[r²SCAN with a full core hole] amorphous gallium-zinc oxide (2:1 Ga:Zn), O atom (of a hydroxyl; neighbours Ga at 1.88 Å (which has 4 O), Zn at 2.02 Å (4 O); H at 0.980 Å; 0.98 Å from the defect) at interstitial H (charge +1; as a hydroxyl; nearest metals Ga at 2.4 Å, Zn at 2.4 Å, Ga at 2.6 Å, Ga at 3.1 Å and Ga at 3.3 Å), 1 eV smearing, energy calibration from the experimental ZnO peak position (remark: such values missed their lab check; a learned potential made the glass): O K-edge XANES onset energy at σ = 0.25 Mb = 533.86 eV, intensity-weighted mean energy of the O K-edge absorption (528–548 eV) = 539.58 eV, position of the 1st of 3 absorption peaks at the O K edge = 535.5 eV, position of the 2nd of 3 oxygen K-edge absorption peaks = 537.7 eV, hν at O K-edge XAS peak 3 of 3 = 540.2 eV
[r²SCAN with half a core hole] amorphous In2O3, O atom (neighbours In at 2.12 Å (which has 6 O), In at 2.13 Å (5 O), In at 2.17 Å (6 O), In at 2.17 Å (6 O)), defect-free, quenched sample 6, 1 eV broadening, energy scale calibrated to ZnO's measured peak (remark: such values missed their lab check; a learned potential made the glass): O K-edge XANES onset energy at σ = 0.25 Mb = 531.89 eV, intensity-weighted mean energy of the O K-edge absorption (528–548 eV) = 538.73 eV, position of the 1st of 3 absorption peaks at the O K edge = 533.6 eV, position of the 2nd of 3 oxygen K-edge absorption peaks = 538.9 eV, hν at O K-edge XAS peak 3 of 3 = 540.8 eV
[r²SCAN with half a core hole] amorphous Ga-Zn oxide (Ga:Zn = 5:1), O atom (neighbours Ga at 1.81 Å (which has 4 O), Zn at 1.96 Å (4 O), Zn at 2.13 Å (6 O)), defect-free, quenched sample 5, 1 eV broadening, energy scale calibrated to ZnO's measured peak (remark: such values missed their lab check; a learned potential made the glass): O K-edge XANES onset energy at σ = 0.25 Mb = 531.73 eV, intensity-weighted mean energy of the O K-edge absorption (528–548 eV) = 538.47 eV, position of the 1st of 3 absorption peaks at the O K edge = 537.2 eV, position of the 2nd of 3 oxygen K-edge absorption peaks = 539.5 eV, hν at O K-edge XAS peak 3 of 3 = 545.8 eV
[LAK with a full core hole on r²SCAN geometries] amorphous indium-gallium oxide (1:1 In:Ga), mean spectrum of 8 random O atoms, melt-quench model no. 6, without defects, 1 eV smearing, energy calibration from the experimental ZnO peak position (remark: such values missed their lab check; a learned potential made the glass): O K-edge XANES onset energy at σ = 0.25 Mb = 531.95 eV, intensity-weighted mean energy of the O K-edge absorption (528–548 eV) = 538.40 eV, position of the 1st of 2 absorption peaks at the O K edge = 534.1 eV, position of the 2nd of 2 oxygen K-edge absorption peaks = 536.4 eV
[LAK with a full core hole on r²SCAN geometries] a-InGaZnO4 at a low density of 5.53 g/cm³, mean spectrum of 8 random O atoms, melt-quench model no. 7, without defects, 1 eV smearing, energy calibration from the experimental ZnO peak position (remark: such values missed their lab check; a learned potential made the glass): O K-edge XANES onset energy at σ = 0.25 Mb = 531.72 eV, intensity-weighted mean energy of the O K-edge absorption (528–548 eV) = 538.42 eV, O K-edge absorption peak energy (single peak) = 534.2 eV
[r²SCAN with a full core hole] a-InGaZnO (In:Ga:Zn = 1:4:1), O atom (neighbours Ga at 1.92 Å (which has 6 O), Ga at 2.04 Å (5 O), In at 2.12 Å (6 O), In at 2.28 Å (6 O)), melt-quench model no. 8, without defects, 1 eV smearing, energy calibration from the experimental ZnO peak position (remark: such values missed their lab check; a learned potential made the glass): O K-edge XANES onset energy at σ = 0.25 Mb = 532.60 eV, intensity-weighted mean energy of the O K-edge absorption (528–548 eV) = 538.79 eV, position of the 1st of 3 absorption peaks at the O K edge = 534.3 eV, position of the 2nd of 3 oxygen K-edge absorption peaks = 538.5 eV, hν at O K-edge XAS peak 3 of 3 = 540.4 eV
[r²SCAN with half a core hole] a-InGaZnO (In:Ga:Zn = 2:3:1), O atom (neighbours Ga at 1.89 Å (which has 4 O), Zn at 2.02 Å (4 O), Zn at 2.04 Å (4 O), In at 2.13 Å (5 O); 2.64 Å from the defect) at an O vacancy (charge +2; the missing O was bonded to 2 In and 2 Ga; nearest metals Ga at 2.2 Å, In at 2.4 Å, In at 2.5 Å, Ga at 3.0 Å and Ga at 3.3 Å), 1 eV smearing, energy calibration from the experimental ZnO peak position (remark: such values missed their lab check; a learned potential made the glass): O K-edge XANES onset energy at σ = 0.25 Mb = 531.85 eV, intensity-weighted mean energy of the O K-edge absorption (528–548 eV) = 538.77 eV, position of the 1st of 2 absorption peaks at the O K edge = 536.1 eV, position of the 2nd of 2 oxygen K-edge absorption peaks = 543.6 eV
[r²SCAN with half a core hole] amorphous In-Ga-Zn oxide (In:Ga:Zn = 3:1:2), O atom (neighbours Ga at 1.99 Å (which has 5 O), Ga at 2.02 Å (5 O), Zn at 2.12 Å (4 O), In at 2.25 Å (6 O)), defect-free, quenched sample 7, 1 eV broadening, energy scale calibrated to ZnO's measured peak (remark: such values missed their lab check; a learned potential made the glass): O K-edge XANES onset energy at σ = 0.25 Mb = 531.95 eV, intensity-weighted mean energy of the O K-edge absorption (528–548 eV) = 538.95 eV, position of the 1st of 4 absorption peaks at the O K edge = 534.7 eV, position of the 2nd of 4 oxygen K-edge absorption peaks = 536.0 eV, hν at O K-edge XAS peak 3 of 4 = 540.3 eV, X-ray absorption peak energy E_p (O K edge, 4th of 4 peaks) = 546.0 eV
[r²SCAN with a full core hole] a-InGaZnO (In:Ga:Zn = 3:1:1), O atom (neighbours In at 2.09 Å (which has 6 O), In at 2.10 Å (5 O), In at 2.29 Å (6 O), In at 2.29 Å (5 O)), melt-quench model no. 8, without defects, 1 eV smearing, energy calibration from the experimental ZnO peak position (remark: such values missed their lab check; a learned potential made the glass): O K-edge XANES onset energy at σ = 0.25 Mb = 531.50 eV, intensity-weighted mean energy of the O K-edge absorption (528–548 eV) = 538.28 eV, position of the 1st of 3 absorption peaks at the O K edge = 533.3 eV, position of the 2nd of 3 oxygen K-edge absorption peaks = 537.9 eV, hν at O K-edge XAS peak 3 of 3 = 544.3 eV
[LAK with a full core hole on r²SCAN geometries] a-InGaZnO (In:Ga:Zn = 10:1:1), O atom (neighbours Ga at 1.89 Å (which has 4 O), In at 2.13 Å (5 O), In at 2.19 Å (6 O)), melt-quench model no. 5, without defects, 1 eV smearing, energy calibration from the experimental ZnO peak position (remark: such values missed their lab check; a learned potential made the glass): O K-edge XANES onset energy at σ = 0.25 Mb = 531.49 eV, intensity-weighted mean energy of the O K-edge absorption (528–548 eV) = 538.16 eV, position of the 1st of 3 absorption peaks at the O K edge = 533.5 eV, position of the 2nd of 3 oxygen K-edge absorption peaks = 537.6 eV, hν at O K-edge XAS peak 3 of 3 = 545.2 eV
[r²SCAN with a full core hole] amorphous indium-gallium oxide (1:2 In:Ga), mean spectrum of 64 random O atoms, undefected, smeared by 1 eV, with the energy correction that puts the ZnO peak at its measured position (remark: such values missed their lab check; a learned potential made the glass): O K-edge XANES onset energy at σ = 0.25 Mb = 532.23 eV, intensity-weighted mean energy of the O K-edge absorption (528–548 eV) = 538.68 eV, O K-edge absorption peak energy (single peak) = 534.3 eV
[r²SCAN with a full core hole] amorphous form of Ga2O3, O atom (neighbours Ga at 1.84 Å (which has 4 O), Ga at 1.88 Å (5 O), Ga at 1.89 Å (4 O)), melt-quench model no. 5, without defects, 1 eV smearing, energy calibration from the experimental ZnO peak position (remark: such values missed their lab check; a learned potential made the glass): O K-edge XANES onset energy at σ = 0.25 Mb = 533.41 eV, intensity-weighted mean energy of the O K-edge absorption (528–548 eV) = 538.68 eV, position of the 1st of 3 absorption peaks at the O K edge = 535.2 eV, position of the 2nd of 3 oxygen K-edge absorption peaks = 538.1 eV, hν at O K-edge XAS peak 3 of 3 = 544.8 eV
[r²SCAN with half a core hole] a-InGaZnO (In:Ga:Zn = 3:2:1), O atom (neighbours Ga at 1.81 Å (which has 4 O), In at 2.11 Å (5 O), In at 2.16 Å (6 O)), melt-quench model no. 3, without defects, 1 eV smearing, energy calibration from the experimental ZnO peak position (remark: such values missed their lab check; a learned potential made the glass): O K-edge XANES onset energy at σ = 0.25 Mb = 532.03 eV, intensity-weighted mean energy of the O K-edge absorption (528–548 eV) = 538.67 eV, position of the 1st of 3 absorption peaks at the O K edge = 534.5 eV, position of the 2nd of 3 oxygen K-edge absorption peaks = 537.4 eV, hν at O K-edge XAS peak 3 of 3 = 539.2 eV
[LAK with a full core hole on r²SCAN geometries] a-InGaZnO (In:Ga:Zn = 5:1:6), O atom (of a hydroxyl; neighbours In at 2.18 Å (which has 5 O), In at 2.26 Å (6 O), In at 2.26 Å (6 O); H at 1.032 Å; 1.03 Å from the defect) at interstitial H (charge +1; as a hydroxyl; nearest metals In at 2.4 Å, Zn at 2.5 Å, In at 2.6 Å, In at 2.7 Å and In at 3.0 Å), 1 eV smearing, energy calibration from the experimental ZnO peak position (remark: such values missed their lab check; a learned potential made the glass): O K-edge XANES onset energy at σ = 0.25 Mb = 532.61 eV, intensity-weighted mean energy of the O K-edge absorption (528–548 eV) = 539.72 eV, position of the 1st of 3 absorption peaks at the O K edge = 533.7 eV, position of the 2nd of 3 oxygen K-edge absorption peaks = 536.0 eV, hν at O K-edge XAS peak 3 of 3 = 538.6 eV
[r²SCAN with a full core hole] amorphous indium-zinc oxide (1:5 In:Zn), O atom (neighbours Zn at 1.91 Å (which has 4 O), Zn at 1.97 Å (4 O), Zn at 2.02 Å (4 O), In at 2.25 Å (6 O)), melt-quench model no. 1, without defects, 1 eV smearing, energy calibration from the experimental ZnO peak position (remark: such values missed their lab check; a learned potential made the glass): O K-edge XANES onset energy at σ = 0.25 Mb = 532.09 eV, intensity-weighted mean energy of the O K-edge absorption (528–548 eV) = 538.54 eV, position of the 1st of 2 absorption peaks at the O K edge = 534.2 eV, position of the 2nd of 2 oxygen K-edge absorption peaks = 539.9 eV
[r²SCAN with a full core hole] amorphous indium-zinc oxide (1:3 In:Zn), O atom (neighbours Zn at 1.91 Å (which has 3 O), Zn at 1.98 Å (4 O), Zn at 2.10 Å (4 O), In at 2.36 Å (5 O); 2.61 Å from the defect) at an O vacancy (charge 0; the missing O was bonded to 2 In and 2 Zn; nearest metals Zn at 1.8 Å, In at 2.2 Å, In at 2.2 Å, Zn at 2.4 Å and Zn at 3.1 Å), 1 eV smearing, energy calibration from the experimental ZnO peak position (remark: such values missed their lab check; a learned potential made the glass; it may ionize in a larger cell): O K-edge XANES onset energy at σ = 0.25 Mb = 531.40 eV, intensity-weighted mean energy of the O K-edge absorption (528–548 eV) = 538.52 eV, position of the 1st of 4 absorption peaks at the O K edge = 533.2 eV, position of the 2nd of 4 oxygen K-edge absorption peaks = 534.7 eV, hν at O K-edge XAS peak 3 of 4 = 543.9 eV, X-ray absorption peak energy E_p (O K edge, 4th of 4 peaks) = 546.0 eV
[LAK with a full core hole on r²SCAN geometries] amorphous indium-gallium oxide (1:5 In:Ga), O atom (neighbours Ga at 1.90 Å (which has 4 O), Ga at 1.98 Å (4 O), Ga at 2.01 Å (4 O); 1.87 Å from the defect) at an O vacancy (charge +2; the missing O was bonded to 3 Ga; nearest metals Ga at 1.8 Å, Ga at 1.9 Å, Ga at 3.3 Å, Ga at 3.5 Å and Ga at 3.6 Å), 1 eV smearing, energy calibration from the experimental ZnO peak position (remark: such values missed their lab check; a learned potential made the glass; includes a lasting rearrangement of the glass): O K-edge XANES onset energy at σ = 0.25 Mb = 532.20 eV, intensity-weighted mean energy of the O K-edge absorption (528–548 eV) = 538.57 eV, position of the 1st of 5 absorption peaks at the O K edge = 533.2 eV, position of the 2nd of 5 oxygen K-edge absorption peaks = 537.2 eV, hν at O K-edge XAS peak 3 of 5 = 542.1 eV, X-ray absorption peak energy E_p (O K edge, 4th of 5 peaks) = 544.1 eV
[LAK with a full core hole on r²SCAN geometries] amorphous In-Ga-Zn oxide (In:Ga:Zn = 1:3:6), O atom (neighbours Ga at 1.81 Å (which has 4 O), Zn at 1.90 Å (4 O), Zn at 1.97 Å (4 O); 2.46 Å from the defect) at an O vacancy (charge 0; the missing O was bonded to 2 Ga and 2 Zn; nearest metals Ga at 1.5 Å, Zn at 1.6 Å, Zn at 2.3 Å, Ga at 2.7 Å and Ga at 3.5 Å), 1 eV broadening, energy scale calibrated to ZnO's measured peak (remark: such values missed their lab check; a learned potential made the glass): O K-edge XANES onset energy at σ = 0.25 Mb = 531.77 eV, intensity-weighted mean energy of the O K-edge absorption (528–548 eV) = 538.55 eV, position of the 1st of 4 absorption peaks at the O K edge = 532.7 eV, position of the 2nd of 4 oxygen K-edge absorption peaks = 535.2 eV, hν at O K-edge XAS peak 3 of 4 = 536.7 eV, X-ray absorption peak energy E_p (O K edge, 4th of 4 peaks) = 543.1 eV
[r²SCAN with a full core hole] amorphous gallium-zinc oxide (1:2 Ga:Zn), O atom (neighbours Ga at 1.80 Å (which has 4 O), Zn at 1.88 Å (4 O), Zn at 1.93 Å (5 O)), melt-quench model no. 2, without defects, 1 eV smearing, energy calibration from the experimental ZnO peak position (remark: such values missed their lab check; a learned potential made the glass): O K-edge XANES onset energy at σ = 0.25 Mb = 532.42 eV, intensity-weighted mean energy of the O K-edge absorption (528–548 eV) = 538.87 eV, position of the 1st of 4 absorption peaks at the O K edge = 534.4 eV, position of the 2nd of 4 oxygen K-edge absorption peaks = 536.8 eV, hν at O K-edge XAS peak 3 of 4 = 538.8 eV, X-ray absorption peak energy E_p (O K edge, 4th of 4 peaks) = 542.1 eV
[LAK with a full core hole on r²SCAN geometries] amorphous indium-zinc oxide (1:2 In:Zn), O atom (neighbours Zn at 2.01 Å (which has 5 O), Zn at 2.03 Å (4 O), Zn at 2.12 Å (4 O), In at 2.13 Å (6 O)), melt-quench model no. 7, without defects, 1 eV smearing, energy calibration from the experimental ZnO peak position (remark: such values missed their lab check; a learned potential made the glass): O K-edge XANES onset energy at σ = 0.25 Mb = 532.03 eV, intensity-weighted mean energy of the O K-edge absorption (528–548 eV) = 538.33 eV, position of the 1st of 2 absorption peaks at the O K edge = 534.5 eV, position of the 2nd of 2 oxygen K-edge absorption peaks = 541.5 eV